GGA-PBEsol run on Na8CdSb3 [Cm], middle one of the dopant pairs finished: closest separation of the Cd atom pair = 5.153 Å
r²SCAN run on CdPd5Au3In3Sn3 [Cm], small pair separation finished: closest separation of the Cd atom pair = 2.964 Å
GGA-PBEsol run on Na9Cd2Ag16 [Cmmm], small pair separation finished: closest separation of the Cd atom pair = 2.880 Å